Simulation summary

Formula; Symmetry; System; Method; Remark; Result
TiHf2C3; I4/mmm; nitrogen substitutional on carbon (N_C) (next to 5 Hf and 1 Ti), 1 in 15; rev-vdW-DF2; doubtful: it includes the strain energy of another functional's geometry; substitution energy -2.48 eV
rucklidgeite (Bi2PbTe4); -; two-dimensional crystal, 1 layer; optB88-vdW; -; mean electron effective mass 0.10 electron masses
TiHf4N5; I4/mmm; neutral nitrogen vacancy (V_N) (next to 6 Hf), 50-atom cell, from the pure elements; SevenNet-l3i5 (machine-learned potential); -; formation energy 3.07 eV
Ge3SnSi2N8; Pm; -; MACE-MPA-0 (machine-learned potential); -; volume 12.7 Å³ per atom
CaTiSiO5; C2/c; -; HSE06; -; "computed widest gap near the Fermi level 4.663 eV; computed gap between filled and empty levels 4.663 eV"
AgNO2; Imm2; sheet, 5 layers; optB86b-vdW; -; electron affinity 5.73 eV
cubic TaC(001) surface; -; 4.4 Å film; PBEsol; -; "mean distance to the nearest neighbour 2.145 Å; distance between the film's outermost nuclei 2.268 Å; shortest distance between two atoms 2.145 Å"
ZnMgSe2; P3m1; -; LDA; -; mean electron effective mass 0.12 electron masses